crystal, space group, functional, remark, heat of formation [eV per atom]
Cu2TaCo3, Cm, WC, doubtful: it includes the strain energy of another functional's geometry, 0.09
MoVS4, P-3m1, GGA-PBE, doubtful: it includes the strain energy of another functional's geometry, -0.96